First-principles data

| formula | symmetry | system | method | remark | result |
|---|---|---|---|---|---|
| amorphous InZnO_x (In/Zn = 1/5) | - | Zn atom (bonded to 4 O at 1.90 to 2.12 Å), sample 6, generated by quenching, no defect introduced | LAK on r2SCAN geometries | such values missed their lab check; a learned potential made the glass | QCC C_Q for Zn-67 -25.3 MHz |
| SiHI2 adsorbed on Si-terminated Mo3Si(110) precovered with 5.9 O per nm² | - | 1.35 nm² cell | rev-vdW-DF2 | the layer rearranges into a higher form than its reference, and a lower one may exist | total net Bader charge summed over the adsorbate atoms -0.21 e; adsorbate-induced work function change -0.22 eV; largest harmonic frequency of the adsorbed species 2067 cm-1 |
| C₂H₂/CoSi₂(110) with mixed Co/Si termination | - | - | detailed balance with unit sticking on RPBE//rev-vdW-DF2 | the same calculation in rev-vdW-DF2 missed its lab check on binding energies | log₁₀ of the desorption rate coefficient in s⁻¹ at 200 °C -3.3; log₁₀ of the desorption rate coefficient in s⁻¹ at 300 °C 0.3; log₁₀ of the desorption rate coefficient in s⁻¹ at 400 °C 2.8 |
| ZrO₂ with an amorphous structure | - | reaction Zr-O + CH3OH → Zr-OCH3 + H-O of one molecule with one Zr-O bond, single 2.02 Å bond picked for low TS energy, attacked Zr 6-fold coordinated by O, leaving O 3-fold coordinated by Zr with its other bonds at 130° and 132° to this one | r2SCAN+rVV10 | a learned potential made the glass; other bonds change too | zero-point energy correction to the pre-reaction complex energy (relative to the free gas and the empty glass) 0.11 eV |
| aminated monoclinic HfO2(001), with 3.8 bridging NH2 and 3.8 bridging OH per nm², then modified (added HCl: 5.7 per nm²) | - | recoil ejection of NH4 from the surface, kick along the outward normal to the group NH4 as a whole, which has no covalent bonds to the surface and whose N lies 0.54 Å below the highest atom, 1.06 nm² cell at 0 K | r2SCAN molecular dynamics | not checked against measurements; it's an ion on the surface but leaves neutral, so this includes moving an electron; may be off, as the trajectory didn't conserve energy well; the threshold for a recoil of one of its atoms alone could be quite different | recoil threshold Eth, N removed as NH₃(ClH) 1.09 eV |
| Si(111), with one H on each top Si atom | - | band of the torsion of CH3 bonded to N (mixed with the Hf-N stretch of N bonded to two C and Hf; torsion of CH3 bonded to C; one mode per cell) at the reacting site after the step Si-H* + Hf(NEtMe)4 → Si-Hf(NEtMe)3* + HNEtMe, 1.2 nm² cell | DFT-PBEsol | not checked against measurements; the product may have lower forms | per-cell infrared absorption intensity for light polarized normal to the surface 0.1 km/mol |
| alpha-aluminium oxide | R-3c | complex formed by Mg incorporated on the Al sublattice and Mg incorporated on the Al sublattice, charge state 0, S = 1, approximately Ci symmetry | PBEsol on HSE06 geometries | - | combined contribution of all aluminum atoms to the net spin magnetisation -0.01 electrons; combined contribution of all magnesium atoms to the net spin magnetisation 0.01 electrons; combined contribution of all oxygen atoms to the net spin magnetisation 2.00 electrons |
| low-cristobalite SiO₂(101) with 4.9 NH₂ per square nanometre | - | etch step (*O)3SiF + HF(g) → (*O)2SiF2 + *OH (HF breaking the Si-O back bond), periodic slab with a lateral area of 1.63 nm² | r2SCAN+rVV10 | the surface is metastable, as it has a lower form; charges from the smooth valence density | QTAIM charge of the reacting O atom in the transition state -1.57 e; QTAIM charge of the reacting Si atom in the transition state 3.27 e; QTAIM charge of the reacting F atom in the transition state -0.80 e; QTAIM charge of the reacting H atom in the transition state 0.69 e |
| cubic diamond (carbon) | - | substitutional Y dopant, total magnetic moment 1 μB for q = 0 and 0 μB for q = -1 | DFT-HSE06 | - | charge-state transition level (0/-) referenced to the VBM 2.37 eV; charge-state transition level (0/-) under the CBM 2.93 eV |
| β-Si3N4 | P63/m | Al on Si's site next to Si on N's site, on the N site with 3 Si neighbours at a mean 1.73 Å, net spin 1 μB at charge +3 and 0 μB at charge +2, in a metastable form at charge +2 | DFT-HSE06 | one charge is never the lowest (negative U); such values missed their lab check | structural relaxation energy of the q = +3 state from the atomic positions of the q = +2 state 1.12 eV; Huang–Rhys factor in charge state +3, starting from the geometry of charge state +2 19; ħΩ (charge +3, +3/+2 configuration coordinate) 51 meV; structural relaxation energy of the q = +2 state from the atomic positions of the q = +3 state 1.27 eV; Huang–Rhys factor in charge state +2, starting from the geometry of charge state +3 25; ħΩ (charge +2, +3/+2 configuration coordinate) 45 meV |
| Os2Al3 | I4/mmm | free-standing 1.88 nm thick (101) film, 31 atomic layers, both faces Al-terminated and cut 0.59 Å above the next Al layer, 300 K, current along [010] | PBEsol on rescaled r2SCAN geometries | not checked against measurements; functionals differ widely on its moments | ballistic Landauer conductance per width 14.4 G₀/nm; specific ballistic conductance Gb/A 0.594 ×10¹⁵ S/m²; conductance per unit cross section relative to bulk in the ballistic limit 1.06; conductivity ratio σ/σ_bulk assuming equal, constant relaxation times 0.762 |
| Zn₂SnO₄ (P₄₁₂₂) doped with 1.5×10^21 cm^-3 Zr on Zn sites (6.25% substitution) | - | periodic supercell, dopant charge state q = 0, site next to 6 O, undoped r2SCAN cell parameters, site point group 2, SOC not included | LAK on r2SCAN geometries | the same calculation in HSE06 missed its lab check; another form is close in energy, and other methods may prefer it | calculated Eg(doped) − Eg(undoped), taken between host-like band edges 0.035 eV |
| the reaction Al(CH3CH(CH2)CH3)2(hfac)* → Al(CH3CH(CH2)CH3)(hfac)* + CH3CH(CH2)CH3* on Al/Cu-terminated θ-CuAl2(101) | - | hfac: hexafluoroacetylacetonate | optB88-vdW//rev-vdW-DF2 | the same calculation in rev-vdW-DF2 missed its lab check; the surface itself rearranges; the barrier may be far too high, as the top wasn't joined to the reactant; no saddle, as the path falls straight to the products; further bonds break past the saddle | barrier along the proposed path, relative to the adsorbed reactant 0.38 eV |
| non-crystalline In–Ga–Zn oxide with [In]:[Ga]:[Zn] = 1:3:2 | - | O atom (bonded to 1 In and 3 Zn; to 1 In and 2 Zn without the defect; 2.70 Å from the defect) at interstitial H (charge -1; as a hydroxyl; nearest metals Ga at 2.3 Å, Zn at 2.4 Å, Zn at 2.7 Å, In at 2.8 Å and Ga at 2.8 Å) | HSE06 on r2SCAN geometries | such values missed their lab check; a learned potential made the glass; metals trap two of the electrons, and in HSE06 such forms are almost never as stable as charge +1; includes a lasting rearrangement of the glass | electric quadrupole coupling constant C_Q of the O-17 nucleus -1.91 MHz |
| bare C-type (bixbyite) In₂O₃(111) | - | etch step *OH + *OH → *O + H2O(g) (H2O forming from OH and a neighbouring OH; once the site has reacted with 2 HBr), periodic slab with a lateral area of 1.78 nm² | r2SCAN+rVV10 | not checked against measurements; the initial surface may have a lower form | Ea 1.51 eV |
| amorphous InGaO_x (In/Ga = 2/1) | - | In atom (bonded to 6 O at 2.06 to 2.53 Å), sample 3, generated by quenching, no defect introduced | LAK on r2SCAN geometries | such values missed their lab check, which had only other elements; a learned potential made the glass; the sign means little, as η is near 1 | indium-115 quadrupolar coupling C_Q -174 MHz |